formula, symmetry, functional, remark, result
T2-Al2C2Mg, -, r²SCANh, -, calculated E_g^dir 3.96 eV; density 3.00 g/cm^3; decomposition energy (negative if stable) -36 meV atom⁻¹
Dy6O12Re, P21/c, PBEsol, 4f levels left out, calculated E_g^dir 0.48 eV
Cu2Pb5Se6, R-3m, HSE06, -, calculated E_g^dir 0.42 eV; density 7.95 g/cm^3; decomposition energy (negative if stable) 11 meV atom⁻¹
AlKN3Ta, Cc, HSE06, -, calculated E_g^dir 3.48 eV; calculated fundamental gap including spin–orbit effects 3.47 eV
Ca2O3V, P-3m1, r²SCAN+U, -, calculated E_g^dir 2.35 eV
Ge5Ni4Ti4Zn2, I-4, HSE06, -, calculated E_g^dir 0.89 eV; density 6.71 g/cm^3; decomposition energy (negative if stable) 137 meV atom⁻¹
F6NOP, I213, r²SCAN+rVV10, -, calculated E_g^dir 2.89 eV
GaIrLiTa, F-43m, HSE06, -, calculated E_g^dir 2.10 eV; calculated fundamental gap including spin–orbit effects 1.39 eV; density 13.12 g/cm^3; decomposition energy (negative if stable) -134 meV atom⁻¹
FeHg3S4, Pmm2, HSE06, -, calculated E_g^dir 1.21 eV
Ge2RaSe2Te3, Fd-3m, r²SCAN+rVV10, -, calculated E_g^dir 0.87 eV
ZnB2S4, I-4, HSE06, -, calculated E_g^dir 3.71 eV
Pb3Ga4Al6GeO20, C2/m, HSE06, -, calculated E_g^dir 4.55 eV
AsBe2I, I-42d, r²SCAN+rVV10, -, calculated E_g^dir 2.13 eV
AlCaGeN3, Cc, HSE06, -, calculated E_g^dir 4.68 eV; calculated fundamental gap including spin–orbit effects 4.68 eV
Hg3MoO4, C2/c, HSE06, -, calculated E_g^dir 2.00 eV; calculated fundamental gap including spin–orbit effects 1.14 eV
CaMnGe, P4/nmm, HSE06, -, calculated E_g^dir 0.45 eV; calculated fundamental gap including spin–orbit effects 0.44 eV